| Crystal | Space group | Case | Method | Remark | Result |
|---|---|---|---|---|---|
| Mn3SeTe2 | P-3m1 | - | LDA | - | density of states N(E) averaged over approximately EF ± 0.4 eV 0.799 states/eV per atom; DOS spin polarization near EF -42.71 %; max. atomic spin moment ms 3.973 μB |
| calcium gold silicide CaAu2Si2 | Fmmm | - | r2SCAN | - | density of states N(E) averaged over approximately EF ± 0.4 eV 0.275 states/eV per atom |
| zirconium nitride ZrN | P6_3/mmc | neutral B at an interstitial site, 36-atom supercell | PBEsol | - | density of states N(E) averaged over approximately EF ± 0.4 eV 0.261 states/eV per atom |
| intermetallic PdZnAl6 | Pmmm | - | optB88-vdW | - | density of states N(E) averaged over approximately EF ± 0.4 eV 0.342 states/eV per atom |
| hcp Cd | P63/mmc | - | WC | - | density of states N(E) averaged over approximately EF ± 0.4 eV 0.271 states/eV per atom |
| magnesium tin arsenide MgSnAs2 | R3m | In replacing Mg, dopant: In, 25% | PBEsol | - | density of states N(E) averaged over approximately EF ± 0.4 eV 0.168 states/eV per atom |
| Ta | Im-3m | - | r2SCAN | - | density of states N(E) averaged over approximately EF ± 0.4 eV 1.222 states/eV per atom |
| V3Al | Pm-3n | - | TPSS | doubtful | density of states N(E) averaged over approximately EF ± 0.4 eV 1.394 states/eV per atom; DOS spin polarization near EF -6.76 % |
| MgInAl2Si2 | Pmn21 | - | PBE | - | density of states N(E) averaged over approximately EF ± 0.4 eV 0.324 states/eV per atom |
| tungsten vanadium sulfide W3VS8 | Pmm2 | neutral native W interstitial, 24-atom supercell | GFN1-xTB (tight binding) | doubtful: the cells may differ in a second way, such as a distortion that only some of them made, so their differences needn't come from the stated change | density of states N(E) averaged over approximately EF ± 0.4 eV 0.489 states/eV per atom |
| zirconium niobium oxide ZrNbO4 | P-4m2 | - | rSCAN | doubtful | density of states N(E) averaged over approximately EF ± 0.4 eV 0.500 states/eV per atom |
| zirconium titanium silicide Zr3Ti2Si3 | P6_3/mcm | W replacing Ti, 1/8 substitution | rev-vdW-DF2 | - | density of states N(E) averaged over approximately EF ± 0.4 eV 0.583 states/eV per atom |
| ordered Ta0.75Nb0.25 | Fm-3m | W replacing Ta (next to 4 Nb and 4 Ta), 1/24 substitution | PBE | - | density of states N(E) averaged over approximately EF ± 0.4 eV 1.281 states/eV per atom |
| hafnium magnesium boride HfMgB4 | Immm | - | PBE | - | density of states N(E) averaged over approximately EF ± 0.4 eV 0.205 states/eV per atom; orientationally averaged unscreened plasma frequency 4.677 eV; directionally averaged resistivity–mean free path product 14.39 10⁻¹⁶ Ω m²; mixing energy relative to MgB2 and HfB2 in the P6/mmm structure 54.33 meV per atom |
| Cr | Im-3m | - | PBEsol | doubtful | density of states N(E) averaged over approximately EF ± 0.4 eV 0.740 states/eV per atom; orientationally averaged unscreened plasma frequency 7.366 eV; directionally averaged resistivity–mean free path product 5.691 10⁻¹⁶ Ω m² |
| hcp Cu | - | - | LAK | - | density of states N(E) averaged over approximately EF ± 0.4 eV 0.290 states/eV per atom |
| TaSi2C3 | P3m1 | Sc replacing Ta (site 2 of 2), 1/8 substitution | PBEsol | - | density of states N(E) averaged over approximately EF ± 0.4 eV 0.176 states/eV per atom |
| molybdenum nitride MoN | P3m1 | - | LDA | - | density of states N(E) averaged over approximately EF ± 0.4 eV 0.557 states/eV per atom |
| intermetallic Ti3Ni4 | R-3 | Cu replacing Ni (12-fold site), 1/16 substitution | r2SCAN | doubtful: the average over energy may be far from the value at the Fermi level itself, and can even change the other way | density of states N(E) averaged over approximately EF ± 0.4 eV 0.808 states/eV per atom |
| intermetallic Rh2Sn | Pnma | - | revPBE | - | density of states N(E) averaged over approximately EF ± 0.4 eV 0.726 states/eV per atom |
| CoPt2NiAl4 | Amm2 | Rh substituting for Ni, under +1.5% of biaxial strain in the (001) plane (on the ordered crystal's own axes), 1 in 4 | PBEsol | - | density of states N(E) averaged over approximately EF ± 0.4 eV 0.477 states/eV per atom |
| GeSi3C3Sn | P3m1 | neutral Sn-on-Ge antisite, 32-atom cell | PBE+D3(BJ) | - | density of states N(E) averaged over approximately EF ± 0.4 eV 0.144 states/eV per atom |
| ZrTiSiGe | Pm | - | PBE | - | density of states N(E) averaged over approximately EF ± 0.4 eV 0.404 states/eV per atom |
| Hf7ZrCN7 | P1 | S replacing N (site 1 of 7), 1/14 substitution | r2SCAN | - | density of states N(E) averaged over approximately EF ± 0.4 eV 0.224 states/eV per atom |
| HfV2TiO8 | Cmm2 | - | PBE | - | density of states N(E) averaged over approximately EF ± 0.4 eV 0.359 states/eV per atom; DOS spin polarization near EF 95.51 % |
| tantalum molybdenum sulfide TaMoS4 | P-6m2 | Cl replacing S (next to 3 Mo), dopant: Cl, 6.25% | PBE | - | density of states N(E) averaged over approximately EF ± 0.4 eV 0.437 states/eV per atom |
| TaSi4C5 | R3m | - | r2SCAN | doubtful: the average over energy may be far from the value at the Fermi level itself, and can even change the other way | density of states N(E) averaged over approximately EF ± 0.4 eV 0.184 states/eV per atom |
| rutile VO2 | - | - | LDA | - | density of states N(E) averaged over approximately EF ± 0.4 eV 0.726 states/eV per atom |
| tantalum titanium selenide TaTiSe4 | P-6m2 | - | PBE+D3(BJ) | - | density of states N(E) averaged over approximately EF ± 0.4 eV 0.607 states/eV per atom |
| Hf4C3N | Pm-3m | Y replacing Hf (next to 4 C and 2 N), dopant: Y, 25% | PBEsol+SOC | - | density of states N(E) averaged over approximately EF ± 0.4 eV 0.144 states/eV per atom |
| PbSiGe2 | R3m | Sb replacing Ge (next to 1 Pb and 3 Si), 1/14 substitution | PBEsol | - | density of states N(E) averaged over approximately EF ± 0.4 eV 0.221 states/eV per atom |
| CoPtRhCuAl8 | Cmmm | - | PBEsol | - | density of states N(E) averaged over approximately EF ± 0.4 eV 0.413 states/eV per atom |